Computed values

Cd3 O7 Zn4 [Cm], neutral Cd on the Zn site (CdZn) (site 1 of 4), supercell size: 28 atoms, reference: pure elements by MACE-MPA-0 (machine-learned potential) => defect formation energy 0.98 eV
Mo1 Se8 Ti2 Zr1 [C2/m], two-dimensional crystal, 1L by HSEsol => net moment 0.20 μB/atom
Ir1 Ni1 Y2 [P4/mmm] by r2SCAN meta-GGA => density of states within about 0.4 eV of the Fermi level 0.519 states/eV per atom
Fe4Ni5 [I4/mmm] by HISS => density of states within about 0.2 eV of the Fermi level 0.264 states/eV per atom, spin polarisation near the Fermi level -22.82 %, largest spin moment on one atom 3.231 μB